Simulation summary

1. BaAg2SnS4 [I222]: strained cells' stresses (r²SCAN+rVV10) P-wave modulus M as provided to AMSET 67 GPa
2. AgN₂P [I-42d], temperature: 900, bands: hse06, carriers: holes, doping: 19: strained cells' stresses (r²SCAN+rVV10) P-wave modulus M as provided to AMSET 321 GPa
3. S₄SiZn₂ [I-4], temperature: 600, bands: hse06, carriers: holes, doping: 19: strained cells' stresses (r²SCAN) P-wave modulus M as provided to AMSET 97 GPa
4. CsLiS₂Zn [I-4m2]: strained cells' stresses (r²SCAN) P-wave modulus M as provided to AMSET 64 GPa